formula  symmetry  method  result
Ga3CuCa2Ge4  P-4m2, #115  DFT (r2SCAN)  volume per atom 19.9 Å³/atom
Bi2GaLiRb2  Ibam, #72  r2SCAN+rVV10 shifted to the HSE06 gap  RI (long-wavelength limit) 3.20; ε∞ 10.2; real part of the complex refractive index at 589 nm 4.17; long-wavelength Δn 0.397; optical birefringence at 589 nm 1.304; threshold energy for direct absorption of 1 per micrometer 1.11 eV
UCa2Na2S6  C2/m, #12  r2SCAN+rVV10  closest U–S contact distance 2.55 Å; closest Ca–S contact distance 2.79 Å; closest Na–S contact distance 2.86 Å
Ta12Li3O31  Pm, #6  DFT (r2SCAN)  5d orbital population per Ta atom (occupied states) 2.3; barycentre of the filled part of the Ta 5d band referenced to the Fermi energy -5.12 eV; 2p orbital population per O atom (occupied states) 4.9; barycentre of the filled part of the O 2p band referenced to the Fermi energy -3.86 eV
LaYAgZn  P4mm  DFT (r2SCAN)  principal component of the electric field gradient at the silver site -1.74 ×10²¹ V/m²; asymmetry parameter η of the Ag EFG tensor 0.00; principal component of the electric field gradient at the zinc site -0.04 ×10²¹ V/m²
SrMnIrGe2  I-4m2  DFT (r2SCAN)  volume per atom 19.2 Å³/atom
Ga4Zn3PdCa2  P-4m2, #115  DFT (r2SCAN)  resistivity–mean free path product along the worst axis 18.6 ×10⁻¹⁶ Ω m²
UBa2Tl3S6  C2/m, #12  r2SCAN+rVV10  E_form -1.49 eV/atom